Calculated properties

Q: What does PBE give for Mg2ZnO3 (Immm)?
A: The enthalpy of formation is -2.22 eV/atom.

Q: What does r2SCAN give for the (100) surface of Hf3Si2 (P4/mbm) (14.0 Å film)?
A: The γ$_{surf}$ is 2.52 J/m^2.